DFT results

## FeTi2S4 [C2/m]
LDA results
volume: 14.3 Å³ per atom

## tetragonal GeSi5N8 [I-4]
SevenNet-l3i5 (machine-learned potential) results
volume: 10.0 Å³ per atom

## N-melilite (Y2Si3N4O3)
MACE-MPA-0 (machine-learned potential) results
volume: 12.0 Å³ per atom

## tetragonal Ni9GaAl2 [P4/mmm]
SevenNet-l3i5 (machine-learned potential) results
volume: 11.3 Å³ per atom